First-principles data

When inverse perovskite barium lithium fluoride is calculated with DD-r²SCANH with spin-orbit coupling, the E$_{g}$^dir − E$_{g}$ (DD-r2SCANH) is 0.00 eV. When AlZr3Ti5WO20 (space group P-1) is calculated with DD-r²SCANH with spin-orbit coupling, the E$_{g}$^dir − E$_{g}$ (DD-r2SCANH) is 0.15 eV. We ran DD-r²SCANH with spin-orbit coupling on tetragonal Ba$_{4}$Sr$_{4}$Ca$_{4}$H$_{5}$F$_{19}$ (space group P$\bar{4}$2m) and found that its E$_{g}$^dir − E$_{g}$ (DD-r2SCANH) is 0.00 eV. When monoclinic Ba$_{3}$Ge$_{2}$Si$_{2}$Te (space group P2$_{1}$/m) is calculated with DD-r²SCANH with spin-orbit coupling, the E$_{g}$^dir − E$_{g}$ (DD-r2SCANH) is 0.06 eV. We ran DD-r²SCANH with spin-orbit coupling on ReTeSeCl4 (space group I-4) and found that its E$_{g}$^dir − E$_{g}$ (DD-r2SCANH) is 0.00 eV. When tetragonal ordered Mg$_{0.25}$Hg$_{0.5}$Cd$_{0.25}$Se (space group I$\bar{4}$2m) is calculated with DD-r²SCANH with spin-orbit coupling, the E$_{g}$^dir − E$_{g}$ (DD-r2SCANH) is 0.00 eV. We ran DD-r²SCANH with spin-orbit coupling on orthorhombic Sr$_{2}$NiO$_{3}$ (space group Immm) and found that its E$_{g}$^dir − E$_{g}$ (DD-r2SCANH) is 0.12 eV. We ran DD-r²SCANH with spin-orbit coupling on monoclinic Ca$_{2}$AlSbO$_{6}$ (space group P2$_{1}$/c) and found that its E$_{g}$^dir − E$_{g}$ (DD-r2SCANH) is 0.10 eV. When cubic BiIrS (space group P2$_{1}$3) is calculated with DD-r²SCANH with spin-orbit coupling, the E$_{g}$^dir − E$_{g}$ (DD-r2SCANH) is 0.37 eV. We ran DD-r²SCANH with spin-orbit coupling on orthorhombic RaHfS$_{3}$ (space group Pnma) and found that its E$_{g}$^dir − E$_{g}$ (DD-r2SCANH) is 0.00 eV. We ran DD-r²SCANH with spin-orbit coupling on monoclinic AgHgCdGaS$_{4}$ (space group Pc) and found that its E$_{g}$^dir − E$_{g}$ (DD-r2SCANH) is 0.00 eV. When chalcopyrite MgSiP2 (space group I-42d) is calculated with DD-r²SCANH, the E$_{g}$^dir − E$_{g}$ (DD-r2SCANH) is 0.00 eV. We ran DD-r²SCANH with spin-orbit coupling on trigonal W$_{7}$Sb$_{4}$S$_{14}$ (space group P$\bar{3}$) and found that its E$_{g}$^dir − E$_{g}$ (DD-r2SCANH) is 0.15 eV. We ran DD-r²SCANH with spin-orbit coupling on monoclinic barium orthothiosilicate (space group P2$_{1}$/m) and found that its E$_{g}$^dir − E$_{g}$ (DD-r2SCANH) is 0.03 eV. We ran DD-r²SCANH with spin-orbit coupling on Rb3BAs2 (space group Immm) and found that its E$_{g}$^dir − E$_{g}$ (DD-r2SCANH) is 0.40 eV. We ran DD-r²SCANH with spin-orbit coupling on rhombohedral YInS$_{2}$ (space group R$\bar{3}$m) and found that its E$_{g}$^dir − E$_{g}$ (DD-r2SCANH) is 1.16 eV. We ran DD-r²SCANH with spin-orbit coupling on trigonal LGS (space group P3) and found that its E$_{g}$^dir − E$_{g}$ (DD-r2SCANH) is 0.01 eV. We ran DD-r²SCANH with spin-orbit coupling on orthorhombic MgGaBr$_{3}$ (space group Pnma) and found that its E$_{g}$^dir − E$_{g}$ (DD-r2SCANH) is 0.54 eV. We ran DD-r²SCANH on 4H-carborundum and found that its E$_{g}$^dir − E$_{g}$ (DD-r2SCANH) is 1.24 eV. When monoclinic CuSi$_{2}$N$_{3}$ (space group Cc) is calculated with DD-r²SCANH with spin-orbit coupling, the E$_{g}$^dir − E$_{g}$ (DD-r2SCANH) is 0.05 eV. We ran DD-r²SCANH with spin-orbit coupling on monoclinic Ag$_{3}$Al$_{5}$S$_{9}$ (space group P2$_{1}$) and found that its E$_{g}$^dir − E$_{g}$ (DD-r2SCANH) is 0.00 eV. We ran DD-r²SCANH with spin-orbit coupling on tetragonal ZnAl$_{2}$GeAs$_{4}$ (space group I$\bar{4}$2m) and found that its E$_{g}$^dir − E$_{g}$ (DD-r2SCANH) is 0.22 eV. We ran DD-r²SCANH with spin-orbit coupling on rhombohedral Ba$_{2}$ZrNbO$_{6}$ (space group R$\bar{3}$m) and found that its E$_{g}$^dir − E$_{g}$ (DD-r2SCANH) is 0.32 eV. We ran DD-r²SCANH with spin-orbit coupling on monoclinic K$_{2}$Cu$_{2}$ThS$_{4}$ (space group C2/m) and found that its E$_{g}$^dir − E$_{g}$ (DD-r2SCANH) is 0.00 eV.